DFT results

Calculations on a surface Hf atom (bonded to 6 O, and to O of the adsorbate; 3.2 Å below the adsorbate-free surface's top heavy atom) beside reacted MeSO3H (split into CH3O3S (on Hf) and H (on O)) on amorphous HfO2 surface with OH at an areal density of 6.7 nm⁻² (surface coverage 0.84 nm⁻²) with HSE06 ΔSCF on r²SCAN+rVV10 geometries (remark: its lab check passed, but had no case like this; one small patch, and a learned potential made the glass; other products may be lower; less sure for a transition metal in a compound) yield a core-level Hf 4f7/2 binding-energy shift (relative to the substrate's own line) of 0.36 eV.